DFT results

- Ni3Pt2Fe3 [#160]: PBEsol net spin moment 1.30 μ_B/atom